Calculations on NaLi2N3O6 [Imm2] with DFT-PBEsol yield an average electron effective mass of 4.12 m₀.
With DFT-r2SCAN, we obtain for B$_{4}$PN$_{3}$ [P-43m, cubic] an average electron effective mass of 0.35 m₀.
Calculations on Cs$_{3}$KAg$_{2}$SbBi [Pm, monoclinic] with DFT-PBE yield an average electron effective mass of 0.22 m₀.
With mBJ, we obtain for Mg$_{2}$SSe [R-3m, rhombohedral] an average electron effective mass of 0.36 m₀.
Calculations on o-SiP with LAK (remark: doubtful) yield an average electron effective mass of 0.43 m₀.
Calculations on a sheet of Ga2SeS [C2/m] (2 layers) with DFT (LDA) yield an average electron effective mass of 0.16 m₀.
With PBE+D3(BJ), we obtain for a free-standing 2D crystal of ZnSnTe$_{2}$ [R3m, rhombohedral] (2-layer stack) (remark: doubtful: the gap is so narrow that the bands may be inverted) an average electron effective mass of 0.33 m₀.
Calculations on BiCa$_{8}$Sb$_{3}$O$_{2}$ [Amm2, orthorhombic] with DFT-r2SCAN yield an average electron effective mass of 0.24 m₀.
Calculations on In3AlB2N6 [P31m] with TPSS yield an average electron effective mass of 0.13 m₀.
With PBE+D3(BJ), we obtain for a free-standing 2D crystal of ZrHfP$_{2}$Cl$_{2}$ [Pm, monoclinic] (1-layer) (remark: doubtful) an average electron effective mass of 4.27 m₀.
Calculations on Zn$_{8}$CdMgSe$_{10}$ [Pm, monoclinic] with r2SCAN+rVV10 yield an average electron effective mass of 0.13 m₀.
Calculations on SnGeSi$_{8}$C$_{10}$ [Pm, monoclinic] with GFN1-xTB (tight binding) (remark: doubtful) yield an average electron effective mass of 0.48 m₀.
With r2SCAN+D4, we obtain for InSbSe$_{3}$ [R3m, rhombohedral] an average electron effective mass of 0.18 m₀.
Calculations on Al$_{3}$In$_{2}$As$_{4}$Sb [Cm, monoclinic] with DFT-PBEsol yield an average electron effective mass of 0.06 m₀.
Calculations on Sn2PbGe5Te2Se6 [Cm] with r2SCAN+rVV10 yield an average electron effective mass of 0.29 m₀.
Calculations on Cd4S3Se [P3m1] with DFT-PBEsol yield an average electron effective mass of 0.09 m₀.
Calculations on a free-standing 2D crystal of 2H-MoTe$_{2}$ (2-layer stack) with DFT (LDA) yield an average electron effective mass of 0.55 m₀.
With DFT-r2SCAN, we obtain for AlInCu$_{2}$O$_{4}$ [P-3m1, trigonal] an average electron effective mass of 0.55 m₀.
With r2SCAN+D3(BJ)-ATM, we obtain for In$_{2}$K$_{3}$Cs$_{9}$As$_{6}$ [Pm, monoclinic] an average electron effective mass of 0.23 m₀.
Calculations on InGaAl2O6 [Cm] with DFT (LDA) yield an average electron effective mass of 0.31 m₀.
With DFT (LDA), we obtain for Ga$_{4}$Te$_{5}$S [P1, triclinic] an average electron effective mass of 0.13 m₀.
Calculations on AlInO$_{3}$ [Cm, monoclinic] with DFT-PBEsol yield an average electron effective mass of 0.26 m₀.
With DFT-PBE, we obtain for ZrHfSr$_{2}$O$_{6}$ [I4/m, tetragonal] an average electron effective mass of 0.67 m₀.
Calculations on Zn$_{3}$Be$_{2}$O$_{5}$ [Imm2, orthorhombic] with DFT-PBEsol yield an average electron effective mass of 0.31 m₀.